Computed values

Calculations on Pca2₁ HfO2 with 3.12% Y on cation sites and 1.56% F on anion sites (fully relaxed at zero stress, one Hf31YO63F special quasirandom structure, uniform switching path that exchanges the polar and spacer layers) with r²SCAN (remark: the same calculation in r2SCAN+rVV10 missed its lab check; another path to the same state is lower; real films switch at far lower fields) yield an ideal coercive field from the steepest point of the switching energy profile, forward of 17.8 MV/cm and a backward-switching intrinsic E_c, from the steepest gradient of the energy–polarization path of 14.9 MV/cm.
With TASK on r²SCAN geometries, we obtain for Pb-doped SnO2 (P42/mnm, 4.17% of Sn sites substituted, 1.1×10²¹ cm⁻³) (periodically repeated neutral dopants, lattice constants fixed at the undoped r2SCAN values, no SOC) (remark: not checked against measurements) a doping-induced valence band edge shift (aligned at the host cores) of -0.012 eV, a Bloch character retained by the valence band edge of 99 %, a Pb character of the VBM of 0.0 %, a ΔE_CBM (doped minus undoped, host cores aligned) of -0.198 eV, a spectral weight retained by the conduction band edge of 93 % and a lead character of the conduction band edge of 11 %.
With r²SCAN on r²SCAN+rVV10 geometries, we obtain for a W atom (in a molecule with no bond to the surface; bonded to 6 C) of intact adsorbed W(CO)6 on amorphous SiO2 surface with OH at an areal density of 4.1 nm⁻² (θ = 0.69 nm⁻²) (remark: one small patch, and a learned potential made the glass; the surface is metastable, as it has a lower form) a Q_Bader of W (ground state) of 1.58 e, a Bader charge on W in the core-hole state, including the charge of the hole of 1.32 e and a change in adsorbate Bader electron population from the ground state to the core-hole state (overestimates electron transfer) of 0.05.
Calculations on IrO2 (P42/mnm) with RPBE on r²SCAN geometries yield a formation energy from the elements of -0.61 eV/atom. Experiment gives it a formation enthalpy of -242 kJ/mol (tetragonal).
Calculations on the MoCl5⁻ + Cl dissociation channel of electron attachment to an isolated MoCl6 molecule with r²SCAN-D4//ωB97X-D3(BJ) (remark: not checked against measurements) yield a thermodynamic threshold (T = 0 K) of -2.18 eV.
Calculations on the reaction Al(acac)* + F* + Hacac(g) → Al(acac)2* + HF(g) at a top Al atom (originally bonded to 5 F) on amorphous AlF3 (1.39 nm² cell) with HSE06-D3(BJ)//r²SCAN+rVV10 (remark: not checked against measurements; crowded by its periodic images; one site of one small amorphous model) yield a reaction energy of the ligand's uptake of -0.69 eV.
With r²SCAN, we obtain for a freestanding 0.61-nm-thick (110)-oriented thin film of NiAl (nickel monoaluminide) (No. 221) (slab of 3 atomic layers, ordered F adlayer (8.6 atoms/nm²) on the top surface, 300 K, transport along [001]) (remark: not checked against measurements) a ballistic-limit G/W of 6.48 G₀/nm, an area-specific ballistic conductance G_bal/A of 0.827 ×10¹⁵ S/m², a ballistic G/A as a fraction of the bulk value of 0.838, a conductivity relative to bulk at the same constant relaxation time of 0.481 and a ballistic conductance normalised by that of the bare film for the same transport direction of 0.697.
Calculations on a 5-atom Ir cluster on monolayer MoTe2 (unreacted with the surface) with rev-vdW-DF2 (remark: the same calculation in r2SCAN+rVV10 missed its lab check; the flat form isn't level) yield an energy of the heaped or upright form less the flat-lying form of -1.34 eV.
Calculations on the (N_O–Mg_Hf) defect complex in ordered Hf0.5Zr0.5O2 (No. 7) (ordered alloy, ground-state structure in each charge state) with DD-r²SCAN (remark: not checked against measurements) yield a defect relaxation volume in charge state +2 at E_F = E_VBM of 3.3 Å3 and an Ω_rel for q = +2 with E_F at the conduction-band minimum of 7.6 Å3.
With CCSD(T)//PBE0-D3(BJ), we obtain for the gas-phase reaction TiCl(NMe2)3 → TiCl(NMe2)2 + NMe2 (remark: not checked against measurements) a BDE at 298 K of 352.8 kJ/mol.
With PBEsol + Landauer transport, we obtain for C at the Σ3 (112)[1-10] symmetric tilt grain boundary in fcc Rh (interstitial, 5.65 solute atoms per nm²) (remark: the same calculation in r2SCAN missed its lab check on pure metals' clean boundaries; the solute changed the boundary's structure; the functionals differ widely on the added resistance; may not be converged) a ΔRA relative to the clean boundary of 0.018 fΩ m², a resistance–area product (RA) of 0.403 fΩ m², an average reflection probability R of 48.1 % and a ballistic Landauer conductance per unit area of 1.192 ×10¹⁵ S/m².
With HSE06 on r²SCAN geometries, we obtain for the nearest metal to an H on metal at an O vacancy holding two H (charge 0) in InGaZnO4 (amorphous, low density, 4.75 g/cm³) (remark: such values missed their lab check; a learned potential made the glass) a magnitude of the ⁶⁷Zn quadrupole coupling constant C_Q, averaged over 5 sites where the metal is Zn of 20.3 MHz, a minimum magnitude of the ⁶⁷Zn quadrupolar coupling constant C_Q over 5 sites where that atom is Zn of 8.8 MHz, a largest absolute ⁶⁷Zn quadrupole coupling constant C_Q among 5 sites occupied by Zn of 31.3 MHz, a standard deviation (1σ) of the magnitude of the ⁶⁷Zn quadrupolar coupling constant C_Q over 5 Zn sites of 9.0 MHz, a ⁷¹Ga QCC magnitude (C_Q), avg. of 6 sites where the metal is Ga of 24.0 MHz and a magnitude of the weakest ⁷¹Ga NMR quadrupolar coupling C_Q among 6 such Ga sites of 10.6 MHz.
With PBE0-D3(BJ), we obtain for the gas-phase reaction SeHI → Se + HI (remark: not checked against measurements; spin-orbit coupling is treated only roughly) a reaction enthalpy at 298 K of 198.3 kJ/mol and a reaction entropy at a temperature of 298 K and a pressure of 1 bar of 100 J/(mol K).
Calculations on wurtzite-structure AlN with 33.3% of its cation sites occupied by Gd (0 GPa, one Al32Gd16N48 quasirandom supercell, spatially uniform +P to −P switching through P6_3/mmc) with DFT-LDA (remark: not checked against measurements) yield a polarisation switching barrier of 212.5 meV per formula unit and an energy of the switched state relative to the initial state, with the dopant sites unchanged of 2.2 meV per formula unit.
Calculations on the gas-phase addition MoO2F2 + HI → MoO(OH)F2I with ωB97X-D3(BJ) yield a singlet TS entropy relative to isolated reactants (T = 298 K, p = 1 bar) of -143.2 J/(mol K) and a zero-point energy correction to the activation enthalpy from separated reactants (singlet pathway) of 0.4 kJ/mol.
With RPBE, we obtain for a C dangling bond (backed by three Si) near the interface of SiO2 on 4H-SiC(11-20) (0.8 Å into the 4H-SiC from interface 2, total charge 0, reaction: C• + H2 → C-H + H) (remark: one path at one site in one model; the same calculation in HSE06 missed its lab check) a barrier for the forward reaction of 0.89 eV, a reverse reaction barrier of 0.52 eV and a reaction energy ΔE_r (E_FS − E_IS) of 0.37 eV.